DFT results

Co₂Ni₂Cu in R3m, +0.75% biaxial strain in the (0001) plane; PBEsol; density of electronic states g(E) within roughly 0.2 eV on either side of the Fermi level 1.058 states/eV per atom; spin polarisation of the electronic states near the Fermi level -68.43 %; highest spin moment of any atom 1.590 μB
TaW₂Si₆ in C2/m; PBEsol; density of electronic states g(E) within roughly 0.2 eV on either side of the Fermi level 0.239 states/eV per atom
Pd₈PI in P-4; PBEsol; density of electronic states g(E) within roughly 0.2 eV on either side of the Fermi level 0.473 states/eV per atom
NiSe in P4₂/mmc, +3% uniaxial strain along [001]; r²SCAN (remark: doubtful: the average over energy may be far from the value at the Fermi level itself, and can even change the other way); density of electronic states g(E) within roughly 0.2 eV on either side of the Fermi level 0.548 states/eV per atom
1T-RhTe₂ in P-3m1; PBE; density of electronic states g(E) within roughly 0.2 eV on either side of the Fermi level 0.530 states/eV per atom; ⟨vF⟩ 6.495 10⁵ m/s
LaPd5 in P6/mmm, +3% biaxial strain in the (0001) plane; PBE; density of electronic states g(E) within roughly 0.2 eV on either side of the Fermi level 0.864 states/eV per atom; E_strain 19.22 meV/atom; mean biaxial stress (tension positive) 5.113 GPa
Zr₂SiAs in Pmn2₁; TPSS; density of electronic states g(E) within roughly 0.2 eV on either side of the Fermi level 0.430 states/eV per atom
tetragonal WSi₂ in I4/mmm; WC (remark: doubtful); density of electronic states g(E) within roughly 0.2 eV on either side of the Fermi level 0.085 states/eV per atom
NbP in Pnma; PBEsol; density of electronic states g(E) within roughly 0.2 eV on either side of the Fermi level 0.387 states/eV per atom
NaBaNbBiO₆ in F-43m, at 12 GPa; rSCAN; density of electronic states g(E) within roughly 0.2 eV on either side of the Fermi level 0.154 states/eV per atom
YGa₅ in P6/mmm; PBE; density of electronic states g(E) within roughly 0.2 eV on either side of the Fermi level 0.520 states/eV per atom
Ba₂CuS₃ in P-6; PBE; density of electronic states g(E) within roughly 0.2 eV on either side of the Fermi level 0.664 states/eV per atom; spin polarisation of the electronic states near the Fermi level -39.57 %; highest spin moment of any atom 0.328 μB